First-principles data

1. monoclinic Mo4Mn5CrCo2 [C2/m]: SevenNet-l3i5 (machine-learned potential) shear modulus (Hill average) 74.22 GPa, Young's modulus (Hill average) 195.3 GPa, Poisson's ratio (Hill average) 0.316, longitudinal speed of sound in a polycrystal 5.476 km/s, transverse speed of sound in a polycrystal 2.842 km/s, elastic Debye temperature 408.4 K
2. rutile VO2 [P42/mnm], shear strain of +4.5% between the [001] and [100] directions: hybrid DFT (HSE06) shear stress 6.387 GPa
3. Fe2Co5Ni [I4/mmm], -1% uniaxial strain along [001]: hybrid DFT (HSE06) (remark: doubtful: the cells may be in different spin or electronic states, so their differences needn't come from the stated change) magnetic moment 2.03 μB per atom
4. cubic MgMnIrPt [F-43m]: DFT (r2SCAN) (remark: not the ground state) density of states within about 0.2 eV of the Fermi level 0.525 states/eV per atom, mean Fermi velocity 4.427 10⁵ m/s, spin polarisation near the Fermi level 44.63 %, shear modulus (Hill average) 73.19 GPa, Young's modulus (Hill average) 191.6 GPa, elastic constant C11 218.4 GPa
5. monoclinic Hf4Se5S3 [Pm], Pm ordering, 50% unlike pairs: r2SCAN+D3(BJ) energy relative to the Pm order with 54% unlike pairs 0.635 meV/atom
6. orthorhombic Rh21CoPt2 [Immm]: DFT (r2SCAN) density 13.12 g/cm³, mean distance to the nearest neighbour 2.666 Å, lattice constant a 5.384 Å, lattice constant b 7.600 Å, lattice constant c 16.14 Å, mean distance from the Co site to its 12 nearest neighbours 2.656 Å
7. monoclinic MnGe3SSe3 [Cm]: PBEsol+SOC (remark: not the ground state) magnetic moment 0.62 μB per atom
8. Na2CdBr4 [Cmmm]: hybrid DFT (HSE06) lattice constant a 8.548 Å, lattice constant b 11.95 Å, lattice constant c 4.128 Å, density 3.766 g/cm³, mean distance to the nearest neighbour 2.852 Å, shortest distance from Cd to its first shell of neighbours 2.790 Å
9. trigonal RuNiAl [P3m1], in the unit cell of CoNiAl: DFT (PBEsol) mean distance to the nearest neighbour 2.449 Å, mean distance from the Ru site to its 12 nearest neighbours 2.575 Å
10. trigonal GaAl2N3 [P3m1]: GLLB-SC (remark: doubtful) hole mass (harmonic mean over directions) 0.683 m_e
11. triclinic PdS6Br2 [P-1], uniaxial strain ∥ [001]: +1%, transverse dimensions constant: rev-vdW-DF2 (remark: doubtful) electron effective mass 1.15 electron masses
12. SrPd2GaAl [I-4m2]: hybrid DFT (HSE06) formation energy -0.79 eV per atom
13. kiddcreekite (Cu6SnWS8): MACE-MPA-0 (machine-learned potential) lowest optical phonon at the zone centre (negative if imaginary) 55.96 cm⁻¹
14. tetragonal MnFeNi6 [P4/mmm], shear strain of +3.6% between the [110] and [001] directions: DFT (PBEsol) mean distance to the nearest neighbour 2.434 Å, shortest distance from Ni to its first shell of neighbours 2.420 Å, longest distance from Ni to its first shell of neighbours 2.537 Å
15. orthorhombic Ti2Mg3Al3 [Pmmm]: DFT (PBEsol) volume 17.3 Å³ per atom
16. monoclinic FePdSe4 [P21/c]: DFT (PBEsol) (remark: without LO-TO splitting) highest zone-center phonon 277 cm⁻¹